First-principles data

Task: estimate the r²SCAN result for CaRhIn4 [Pmma].
Answer: mean atomic volume 23.0 A^3/atom

Task: estimate the HSE06 + SOC result for the InₓAl₁₋ₓSb (x = 0.1875)/AlSb heterojunction, coherently strained to (001)-oriented GaSb.
Answer: conduction band discontinuity ΔE_c (positive if higher in AlSb) 0.00741 eV, valence band discontinuity ΔE_v (positive if higher in In₀.₁₈₇₅Al₀.₈₁₂₅Sb) 0.141 eV, theoretical band gap E_g of In₀.₁₈₇₅Al₀.₈₁₂₅Sb 1.31 eV and theoretical band gap E_g of AlSb 1.46 eV

Q: What does r2SCAN+rVV10 with HSE06 band edges give for the CsBr(110) (Pm3̄m)/TiS₃(001) (P2₁/m) interface?
A: The valence band discontinuity ΔE_v (positive if higher in CsBr) is -0.432 eV and the conduction band discontinuity ΔE_c (positive if higher in CsBr) is 4.05 eV.

Q: What does r²SCAN give for orthorhombic BaMg₅Sn₂ [Immm]?
A: The ρ_ph(300 K) along the best-conducting direction (r2SCAN) is 58.82 μΩ·cm, the resistivity ratio of the least conductive to the most conductive direction at the r2SCAN level is 1.52, the phonon contribution to the resistivity at 77 K (Ziman formula, r2SCAN meta-GGA) is 12.01 μΩ·cm, the r2SCAN relative temperature coefficient of the electron-phonon resistivity, d(ln ρ)/dT, at room temperature is 0.359 % per K, the electron transport lifetime τ_tr at room temperature (Drude model, r2SCAN) is 16.1 fs and the intraband plasma energy at the r2SCAN level is 2.07 eV.

Q: What does r2SCAN+rVV10 give for P-3m1 MgCl2(0001) on C2/m SrBi2O4(100)?
A: The W_sep is 0.218 J/m², the smallest cross-interface atomic separation is 3.60 Å and the interface dipole potential is -0.0917 eV.

Q: What does r²SCAN give for tetragonal Sc₂TaPd₉ [P4/mmm]?
A: The theoretical energy band gap is 0.00 eV.

Q: What does r2SCAN+rVV10 give for TiAl₃(101) (I4/mmm)/Sr₂PdO₃(001) (Immm) (remark: this method failed a lab check: work of separation)?
A: The W_sep is 1.77 J/m².

Task: estimate the r2SCAN+rVV10 with HSE06 band edges result for Fm-3m CeO2(110) on R3c BiFeO3(11-20).
Answer: valence band discontinuity ΔE_v (positive if higher in CeO₂) -1.51 eV and conduction band discontinuity ΔE_c (positive if higher in CeO₂) -1.41 eV

Task: estimate the r2SCAN+rVV10 result for SrTl(111) (Pm3̄m)/Ge₂As₂Te₅(0001) (P3̄m1) (remark: this method failed a lab check: work of separation).
Answer: W_sep 1.48 J/m²

Q: What does r2SCAN+rVV10 give for LaSe(100) (Fm3̄m)/Sb(0001) (R3̄m)?
A: The W_sep is 0.728 J/m², the smallest cross-interface atomic separation is 3.26 Å and the contact potential difference Φ(LaSe) − Φ(Sb) is -1.99 eV.

Task: estimate the r2SCAN+rVV10 result for BaZnF₄(010) (Cmc2₁)/BeS(110) (F4̄3m).
Answer: W_sep 0.426 J/m², smallest cross-interface atomic separation 1.55 Å and interface dipole potential -1.46 eV

Q: What does r2SCAN+rVV10 with HSE06 band edges give for the RbYS₂(101̄4) (R3̄m)/WSe₂(0001) (P6₃/mmc) interface?
A: The valence band discontinuity ΔE_v (positive if higher in RbYS₂) is -0.175 eV and the conduction band discontinuity ΔE_c (positive if higher in RbYS₂) is 1.63 eV.